Calculated properties

When Ni4BH3 (C2/m) is calculated with DFT-r2SCAN, the ρ is 7.47 g cm⁻³, the crystal binding energy relative to isolated atoms is 4.00 eV per atom and the density of states at the Fermi level is 0.291 per eV per atom. As measured, Cu6SnWS8 (F-43m) has a density of 4.88 g/cm³ (kiddcreekite, cubic, X-ray density). When Cu6SnWS8 (F-43m) is calculated with DFT-r2SCAN, the ρ is 4.95 g cm⁻³ and the crystal binding energy relative to isolated atoms is 4.13 eV per atom. We ran DFT-r2SCAN on Li2MgTl (Fm-3m) and found that its ρ is 5.35 g cm⁻³, its decomposition energy ΔEd (compound minus competing phases) is 27 meV per atom, its crystal binding energy relative to isolated atoms is 1.96 eV per atom and its density of states at the Fermi level is 0.29 per eV per atom. We ran DFT-r2SCAN on RbMgAuSe2 (Cmme) and found that its ρ is 5.40 g cm⁻³, its decomposition energy ΔEd (compound minus competing phases) is -6 meV per atom and its crystal binding energy relative to isolated atoms is 3.30 eV per atom.